Calculated properties

- CrFe2RuTa2 (space group C2/m, No. 12): PBEsol (remark: doubtful: the cell and its end members may not have kept one structure) alloy formation enthalpy from the R-3m parent compounds Ta2CrFe3 and Ta2CrRu3 -0.764 meV per atom